Calculated properties

At the r2SCAN level, Co5InGa4 (P4/mmm) shows a shear modulus μ of 88.4 GPa, a modulus of elasticity in tension of 224 GPa, a Poisson's ratio σ of 0.26, a density ρ of 9.23 g cm⁻³, a bulk modulus −V(∂P/∂V) of 158 GPa and a Ranganathan–Ostoja-Starzewski anisotropy index of 0.27.
At the HSE06 level, NaMgGaS₃O₁₂ (R3c) shows a calculated energy gap of 5.86 eV.
According to r2SCAN+U, SrAg3Mn4O12 (Im-3) has a highest-frequency Mn NQR line of 1.67 MHz, an EFG tensor eigenvalue V_zz for O of -12.1 ×10²¹ V/m², an O-site field-gradient asymmetry parameter of 0.15, an abs(C_Q) for O of 7.46 MHz and a highest-frequency O NQR line of 2.23 MHz.
At the r2SCAN+U level, ScMnRbF₆ (P312) shows an electron mass m* in the basal (ab) plane of 0.66 mₑ and an electron effective mass along the c axis of 0.78 mₑ.
At the r2SCAN level, Bi₂AgS₃Cl (P2₁/m) shows an elastic constant C44 of 19.5 GPa, an elastic constant C55 of 23.3 GPa, an elastic constant C66 of 20.3 GPa, an elastic constant C15 of -6.4 GPa, an elastic constant C25 of -4.5 GPa and an elastic constant C35 of -3.9 GPa.
According to r2SCAN, PdNb₂Ti₆ (P1̄) has a Drude plasma frequency of 1.87 eV, an rms band velocity at the Fermi level of 1.35 ×10⁵ m/s, an interconnect figure of merit ρλ of 20.9 ×10⁻¹⁶ Ω m², a smallest principal plasma frequency of 1.54 eV, a maximum plasma frequency of 2.17 eV and a figure of merit ρλ along the optimal transport axis of 16.7 ×10⁻¹⁶ Ω m².
At the r2SCAN level, AlInBa₂O₅ (Imma) shows an elastic constant C11 of 231 GPa, an elastic constant C12 of 59.2 GPa, an elastic constant C13 of 75.5 GPa, an elastic constant C22 of 157 GPa, an elastic constant C23 of 85.0 GPa and an elastic constant C33 of 216 GPa.
At the HSE06 level, Bi₂PtKCs (Pmma) shows a calculated direct band gap of 0.46 eV, a calculated band gap with SOC of 0.57 eV and a calculated minimum vertical band gap in the presence of SOC of 0.59 eV.